{"compound": "Ba2MgAu4Ga3", "space_group": "No. 115", "method": "DFT (r2SCAN)", "EFG tensor eigenvalue Vzz for Ba [×10²¹ V/m²]": -2.88, "Ba quadrupolar asymmetry parameter ηQ": 0.13, "Ba quadrupolar coupling constant CQ (absolute value) [MHz]": 16.5, "position of the highest-frequency peak in the barium NQR spectrum [MHz]": 8.25, "EFG tensor eigenvalue Vzz for Mg [×10²¹ V/m²]": 1.36, "Mg quadrupolar asymmetry parameter ηQ": 0.00}
{"compound": "RuPt2", "space_group": "I4/mmm", "method": "DFT (r2SCAN)", "electron occupation of the 4d subshell per ruthenium atom": 7.2, "Ru 4d-band center vs. EF (occupied states) [eV]": -3.17, "electron occupation of the 5d subshell per platinum atom": 8.9, "Pt 5d-band center vs. EF (occupied states) [eV]": -3.97}
{"compound": "Ti2Ir3Sn2", "space_group": "No. 160", "method": "DFT (r2SCAN)", "computed E_CBM − E_VBM in the gapped spin channel [eV]": 0.65}
{"compound": "KNa4GaO4", "space_group": "No. 61", "method": "hybrid DFT (HSE06)", "computed bandgap [eV]": 4.14}